First-principles data

Formula & Case & Theory & Surface energy [J/m2] \\
\hline
delta-Ni2Si & (001) surface, 3.5 Å thick film & DFT-PBEsol & 2.27 \\